## Cd₂MgS₂Se in Imm2
DFT-PBEsol results
V/N: 25 Å^3/atom